Computed values

## tantalum monophosphide (#109), substrate-free layer, 0.57 nm thick, parallel to the (001) plane, asymmetric slab of 4 atomic layers, ordered Cl adlayer (9 atoms/nm²) on the Ta-terminated top surface, 300 K, transport along the higher-conductivity in-plane <100> direction
PBEsol on rescaled r2SCAN geometries results
remark: not checked against measurements
ballistic conductance per width G/W at -0.2 eV relative to the Fermi level: 5.92 G₀/nm
ballistic conductance per width G/W at -0.1 eV relative to the Fermi level: 5.54 G₀/nm
ballistic conductance per width G/W at +0.1 eV relative to the Fermi level: 5.87 G₀/nm
ballistic conductance per width G/W at +0.2 eV relative to the Fermi level: 4.95 G₀/nm

## gold dialuminide (#225), substrate-free layer, 1.7 nm thick, parallel to the (100) plane, 11 atomic planes, both outermost planes Al, [011] transport at 300 K
PBEsol on rescaled r2SCAN geometries results
remark: not checked against measurements
ballistic conductance per unit width: 15.6 G₀/nm
G_ballistic/A: 0.712 ×10¹⁵ S/m²
ballistic conductance per unit area relative to bulk: 0.993
conductivity ratio σ/σ_bulk assuming equal, constant relaxation times: 0.824

## niobium disilicide (#180), substrate-free layer, 0.78 nm thick, parallel to the (10-11) plane, 20 atomic layers, symmetric Si termination, as-cut d12 = 0.67 Å to the subsurface Si layer, T = 300 K, I ∥ [1-210]
RPBE on rescaled r2SCAN geometries results
remark: not checked against measurements; partly reconstructed from the ideal cut
ballistic conductance per unit width: 1.69 G₀/nm
G_ballistic/A: 0.166 ×10¹⁵ S/m²
ballistic conductance per unit area relative to bulk: 0.470
conductivity ratio σ/σ_bulk assuming equal, constant relaxation times: 0.302

## osmium monosilicide (#221), substrate-free layer, 0.42 nm thick, parallel to the (110) plane, at 300 K, for charge transport in the [1-10] direction in a slab of 2 atomic planes
r²SCAN results
remark: not checked against measurements
ballistic conductance per width G/W at -0.2 eV relative to the Fermi level: 6.12 G₀/nm
ballistic conductance per width G/W at -0.1 eV relative to the Fermi level: 6.02 G₀/nm
ballistic conductance per width G/W at +0.1 eV relative to the Fermi level: 7.11 G₀/nm
ballistic conductance per width G/W at +0.2 eV relative to the Fermi level: 6.81 G₀/nm

## AlSc (#221), substrate-free layer, 0.24 nm thick, parallel to the (110) plane, 1-atomic-layer slab, [1-10] transport direction, 300 K
RPBE on rescaled r2SCAN geometries results
remark: not checked against measurements; the relaxation wasn't fully converged
ballistic conductance per unit width: 1.83 G₀/nm
G_ballistic/A: 0.588 ×10¹⁵ S/m²
ballistic conductance per unit area relative to bulk: 1.52
conductivity ratio σ/σ_bulk assuming equal, constant relaxation times: 0.869
majority-spin ballistic conductance fraction G_maj/(G_maj + G_min): 60 %

## hafnium(III) nitride (#225), substrate-free layer, 0.64 nm thick, parallel to the (110) plane, at 300 K, for charge transport in the [001] direction in a slab of 4 atomic planes
RPBE on rescaled r2SCAN geometries results
remark: not checked against measurements; functionals differ widely on its moments; another spin state competes
ballistic conductance per unit width: 6.01 G₀/nm
G_ballistic/A: 0.723 ×10¹⁵ S/m²
ballistic conductance per unit area relative to bulk: 0.693
conductivity ratio σ/σ_bulk assuming equal, constant relaxation times: 0.398
majority-spin ballistic conductance fraction G_maj/(G_maj + G_min): 49 %

## TiSi2 (Fddd), free-standing 2.98 nm thick (001) film, with a the shortest axis and c the longest, 14 atomic layers, with 5.1 N atoms/nm² adsorbed in an ordered layer on the top face, 300 K, current along [100]
PBEsol on rescaled r2SCAN geometries results
remark: not checked against measurements; functionals differ widely on its moments
ballistic conductance per width G/W at -0.2 eV relative to the Fermi level: 23.3 G₀/nm
ballistic conductance per width G/W at -0.1 eV relative to the Fermi level: 21.5 G₀/nm
ballistic conductance per width G/W at +0.1 eV relative to the Fermi level: 19.4 G₀/nm
ballistic conductance per width G/W at +0.2 eV relative to the Fermi level: 19.7 G₀/nm

## Ti (P63/mmc), free-standing 1.16 nm thick (0001) film, 5 atomic layers, 300 K, current along [11-20]
r²SCAN results
remark: not checked against measurements; magnetic here, unlike the bulk, perhaps spuriously; functionals differ widely on its moments
ballistic conductance per width G/W at -0.2 eV relative to the Fermi level: 7.17 G₀/nm
ballistic conductance per width G/W at -0.1 eV relative to the Fermi level: 7.27 G₀/nm
ballistic conductance per width G/W at +0.1 eV relative to the Fermi level: 8.69 G₀/nm
ballistic conductance per width G/W at +0.2 eV relative to the Fermi level: 11.6 G₀/nm

## IrAl3 (#194), substrate-free layer, 1.2 nm thick, parallel to the (10-10) plane, 10 atomic planes, both outermost planes Al, [1-210] transport at 300 K
PBEsol on rescaled r2SCAN geometries results
remark: not checked against measurements; partly reconstructed from the ideal cut
ballistic conductance per unit width: 5.50 G₀/nm
G_ballistic/A: 0.355 ×10¹⁵ S/m²
ballistic conductance per unit area relative to bulk: 1.32
conductivity ratio σ/σ_bulk assuming equal, constant relaxation times: 1.11

## zirconium trialuminide (#139), substrate-free layer, 0.42 nm thick, parallel to the (110) plane, D0₂₃, 3 layers, double-sided Al termination, 300 K, conduction along [1-10]
r²SCAN results
remark: not checked against measurements; partly reconstructed from the ideal cut
ballistic conductance per unit width: 2.62 G₀/nm
G_ballistic/A: 0.479 ×10¹⁵ S/m²
ballistic conductance per unit area relative to bulk: 1.11
conductivity ratio σ/σ_bulk assuming equal, constant relaxation times: 0.840

## copper dialuminide (#140), substrate-free layer, 1.12 nm thick, parallel to the (101) plane, 18 atomic layers, Al termination top and bottom, bulk-truncated d12(Al–Cu) = 0.34 Å, ordered H adatoms (4.3 nm⁻²) on the top face only, 300 K, I ∥ [010]
r²SCAN results
remark: not checked against measurements
ballistic conductance per width G/W at -0.2 eV relative to the Fermi level: 8.47 G₀/nm
ballistic conductance per width G/W at -0.1 eV relative to the Fermi level: 8.13 G₀/nm
ballistic conductance per width G/W at +0.1 eV relative to the Fermi level: 7.30 G₀/nm
ballistic conductance per width G/W at +0.2 eV relative to the Fermi level: 7.78 G₀/nm

## titanium monoaluminide (#123), substrate-free layer, 3.01 nm thick, parallel to the (111) plane, orientations relative to the four-atom cell axes, thickness of 13 atomic planes, conduction along [1-10] at 300 K
RPBE on rescaled r2SCAN geometries results
remark: not checked against measurements; functionals differ widely on its moments
ballistic conductance per width G/W at -0.2 eV relative to the Fermi level: 23.2 G₀/nm
ballistic conductance per width G/W at -0.1 eV relative to the Fermi level: 22.6 G₀/nm
ballistic conductance per width G/W at +0.1 eV relative to the Fermi level: 20.5 G₀/nm
ballistic conductance per width G/W at +0.2 eV relative to the Fermi level: 20.2 G₀/nm

## molybdenum monophosphide (#187), substrate-free layer, 3.02 nm thick, parallel to the (0001) plane, thickness 19 atomic layers, two Mo-terminated surfaces, plus an ordered top-side O adlayer, areal density 5.5 at./nm², T = 300 K, I ∥ [11-20]
RPBE on rescaled r2SCAN geometries results
remark: not checked against measurements
ballistic conductance per unit width: 21.3 G₀/nm
G_ballistic/A: 0.543 ×10¹⁵ S/m²
ballistic conductance per unit area relative to bulk: 0.899
conductivity ratio σ/σ_bulk assuming equal, constant relaxation times: 0.625
G_bal/G_bal,clean along the same crystal direction: 0.914

## Ru2Al3 (I4/mmm), free-standing 0.22 nm thick (110) film, 1 atomic layer, 300 K, current along [1-10]
PBEsol on rescaled r2SCAN geometries results
remark: not checked against measurements
ballistic conductance per unit width: 3.89 G₀/nm
G_ballistic/A: 1.39 ×10¹⁵ S/m²
ballistic conductance per unit area relative to bulk: 2.68
conductivity ratio σ/σ_bulk assuming equal, constant relaxation times: 2.99
percentage of ballistic conductance from the spin channel that dominates transport: 50 %

## titanium(III) nitride (#225), substrate-free layer, 1.06 nm thick, parallel to the (100) plane, thickness: 5 atomic layers, top-side adsorbate: ordered H at 5.6 atoms/nm², temperature: 300 K, transport direction: [001]
PBEsol on rescaled r2SCAN geometries results
remark: not checked against measurements
ballistic conductance per width G/W at -0.2 eV relative to the Fermi level: 12.4 G₀/nm
ballistic conductance per width G/W at -0.1 eV relative to the Fermi level: 13.0 G₀/nm
ballistic conductance per width G/W at +0.1 eV relative to the Fermi level: 14.9 G₀/nm
ballistic conductance per width G/W at +0.2 eV relative to the Fermi level: 15.4 G₀/nm

## vanadium disilicide (#180), substrate-free layer, 1.9 nm thick, parallel to the (0001) plane, at 300 K, for charge transport in the [11-20] direction in a slab of 9 atomic planes
RPBE on rescaled r2SCAN geometries results
remark: not checked against measurements
ballistic conductance per width G/W at -0.2 eV relative to the Fermi level: 8.01 G₀/nm
ballistic conductance per width G/W at -0.1 eV relative to the Fermi level: 7.08 G₀/nm
ballistic conductance per width G/W at +0.1 eV relative to the Fermi level: 7.75 G₀/nm
ballistic conductance per width G/W at +0.2 eV relative to the Fermi level: 7.51 G₀/nm